Simulation summary

* potassium sulphide (K$_{2}$S) in Pnma, orthorhombic: r2SCAN+D4 static dielectric constant 8
* Ba$_{3}$Mg$_{3}$AsP$_{2}$H$_{3}$ in R3, rhombohedral: PBEsol static dielectric constant 16